First-principles data

With DFT-r2SCAN, we obtain for a dilute Ga solute in MoGe2 in Pnma (remark: it replaces Ge; with a chemical potential of -0.14 eV for the replaced atom) a solution energy relative to the elemental solute of -0.02 eV.
Calculations on a dilute Si solute in MnAl12 in Im-3 with DFT-r2SCAN (remark: it replaces Al; with a chemical potential of 0.0 eV for the replaced atom) yield a solution energy relative to the elemental solute of 0.32 eV.
With DFT-r2SCAN, we obtain for an isolated Si solute atom in Ti4C3N in Pm-3m (remark: it replaces Ti; with a chemical potential of -2.0 eV for the replaced atom) a solution energy relative to the elemental solute of 2.28 eV.
Calculations on an isolated P solute atom in Ni2Ge in Pnma with DFT-r2SCAN (remark: it replaces Ge; with a chemical potential of -0.4 eV for the replaced atom) yield a solution energy relative to the elemental solute of -0.89 eV.